First-principles data

Q: What does r²SCAN+rVV10 with HSE06 band edges give for cubic CeO2(110) with a cubic Na2Se(110) overlayer?
A: The VBO (Na2Se − CeO2) is 1.81 eV and the CBO (Na2Se − CeO2) is 1.28 eV.

Task: estimate the r²SCAN+rVV10 with HSE06 band edges result for tetragonal CuGaSe2(110) with an orthorhombic Tl2BeF4(001) overlayer.
Answer: VBO (Tl2BeF4 − CuGaSe2) -2.19 eV and CBO (Tl2BeF4 − CuGaSe2) 1.51 eV

Task: estimate the r²SCAN+rVV10 with HSE06 band edges result for hexagonal MoS2(0001) with a tetragonal Sr3Ti2O7(001) overlayer.
Answer: VBO (Sr3Ti2O7 − MoS2) 0.385 eV and CBO (Sr3Ti2O7 − MoS2) 2.39 eV

Q: What does r²SCAN+rVV10 with HSE06 band edges give for β-TeO3(01-12) with an orthorhombic ZnSiN2(010) overlayer?
A: The VBO (ZnSiN2 − TeO3) is 1.05 eV and the CBO (ZnSiN2 − TeO3) is 2.78 eV.

Q: What does r²SCAN+rVV10 with HSE06 band edges give for P-3m1 CaCd2Sb2(0001) on Fd-3m Si(111)?
A: The VBO (CaCd2Sb2 − Si) is 0.447 eV and the CBO (CaCd2Sb2 − Si) is -0.0891 eV.

Task: estimate the r²SCAN+rVV10 with HSE06 band edges result for P63mc CuI(10-10) on R-3c Al2O3(0001).
Answer: VBO (CuI − Al2O3) 2.18 eV and CBO (CuI − Al2O3) -3.42 eV

Task: estimate the r²SCAN+rVV10 with HSE06 band edges result for orthorhombic La2TiO5(010) with a rhombohedral NaHoS2(10-14) overlayer (remark: 4f levels left out).
Answer: VBO (NaHoS2 − La2TiO5) 1.90 eV and CBO (NaHoS2 − La2TiO5) -0.0849 eV

Q: What does r²SCAN+rVV10 with HSE06 band edges give for I4/mcm RbN3(112) on I-42m Cu2HgSiTe4(110), fit 2?
A: The VBO (RbN3 − Cu2HgSiTe4) is -1.97 eV and the CBO (RbN3 − Cu2HgSiTe4) is 2.90 eV.

Q: What does r²SCAN+rVV10 with HSE06 band edges give for I4/mmm Ca4Sb2O(001) on Fd-3m Si(111), fit 3?
A: The VBO (Ca4Sb2O − Si) is -0.763 eV and the CBO (Ca4Sb2O − Si) is -0.515 eV.

Task: estimate the r²SCAN+rVV10 with HSE06 band edges result for P21/c SrBiO3(011) on R-3 CaSnF6(01-12).
Answer: VBO (SrBiO3 − CaSnF6) 6.00 eV and CBO (SrBiO3 − CaSnF6) -0.880 eV

Q: What does r²SCAN+rVV10 with HSE06 band edges give for tetragonal CuInS2(110) with a cubic SiC2N4(110) overlayer?
A: The VBO (SiC2N4 − CuInS2) is -2.43 eV and the CBO (SiC2N4 − CuInS2) is 1.95 eV.

Q: What does r²SCAN+rVV10 with HSE06 band edges give for P42/nmc HfO2(001) on Ibam Ba2ZnSb2(010)?
A: The VBO (HfO2 − Ba2ZnSb2) is -4.40 eV and the CBO (HfO2 − Ba2ZnSb2) is 1.29 eV.